First-principles data

According to DFT-r2SCAN, the point defect Sn_Si in Al7 Si1 [P4/mmm] (1 in 8) has a density of states within about 0.4 eV of the Fermi level of 0.390 states/eV per atom.
According to DFT-PBE, γ-Cu5Zn8 (remark: doubtful: the average over energy may be far from the value at the Fermi level itself, and can even change the other way) has a density of states within about 0.4 eV of the Fermi level of 0.205 states/eV per atom.
At the DFT-PBEsol level, Al11 Ga1 Mo3 Ti3 [Cm] (close pair) (remark: doubtful: the cells may differ in a second way, such as a distortion that only some of them made, so their differences needn't come from the stated change) shows a density of states within about 0.4 eV of the Fermi level of 0.612 states/eV per atom.
According to SCAN, TaNb2CN2 [P3m1] has a density of states within about 0.4 eV of the Fermi level of 0.376 states/eV per atom.
At the WC level, La4 Pb1 Sn2 [I-42d] shows a density of states within about 0.4 eV of the Fermi level of 0.702 states/eV per atom and an energy of mixing from La4Pb3 and La4Sn3 in the I-43d structure of -0.028 meV/atom.
According to DFT-PBEsol, SiC [Pm] has a density of states within about 0.4 eV of the Fermi level of 0.111 states/eV per atom.
According to vdW-DF, the point defect O_i× in α′-Ag3In (32-atom cell) has a density of states within about 0.4 eV of the Fermi level of 0.290 states/eV per atom.
According to DFT (LDA), rock-salt CdO (remark: doubtful) has a density of states within about 0.4 eV of the Fermi level of 0.047 states/eV per atom.
According to DFT-PBEsol, Bi4 Cd1 Si2 Zn1 [I-4] has a density of states within about 0.4 eV of the Fermi level of 0.112 states/eV per atom and an energy of mixing from CdSiBi2 and ZnSiBi2 in the I-42d structure of 5.145 meV/atom.
According to optB88-vdW, Hf3TiN4 [Cm] has a density of states within about 0.4 eV of the Fermi level of 0.295 states/eV per atom.
At the DFT-r2SCAN level, a neutral Si-on-C antisite (next to 3 Ge and 1 Si) in Ge3Si3C2 [P3m1] (32-atom cell) shows a density of states within about 0.4 eV of the Fermi level of 0.108 states/eV per atom.
At the r2SCAN+SOC level, the point defect Vac_Hf× (site 1 of 2) in Hf3 N5 Ti2 [R-3m] (40-atom cell) shows a density of states within about 0.4 eV of the Fermi level of 0.336 states/eV per atom.